Computed values

Crystal; Symmetry; Case; Functional; Remark; Result; expt.
AlLuH6; R-3m; -; PET-OMat-S (machine-learned potential); -; volume 8 Å³ per atom; -
Al3Sr3Si2SbO14; P321; -; r²SCAN; -; volume 13 Å³ per atom; -
wurtzite ZnSe; P63mc; +3% uniaxial strain along [11-20], other dimensions held; HSE; -; computed band gap 2.2 eV; unstrained ZnSe (wurtzite, P63mc): band gap 2.8 eV (300 K, direct)
Y4ZnPdAu2Al8; Cm; +3% uniaxial strain along [001]; GGA-PBEsol; -; "density of states within about 0.4 eV of the Fermi level 0.381 states/eV per atom; energy relative to the unstrained cell 7.501 meV/atom; uniaxial stress, positive in tension 4.170 GPa"; -
zinc telluride; -; -; DD-PBE0; -; computed smallest direct gap 1.832 eV; band gap 2.3 eV (bulk)
PtZr2Si2; Immm; -; GGA-PBEsol; without LO-TO splitting; highest zone-center phonon frequency 461 cm⁻¹; -
Ta5Pb; Cmmm; -; AM05; -; computed band gap 0.0 eV; -
CrZn2S4; Ama2; -; r2SCAN+rVV10; -; "density of states within about 0.4 eV of the Fermi level 0.339 states/eV per atom; spin polarisation near the Fermi level 84.54 %; largest spin moment on one atom 2.424 μB"; -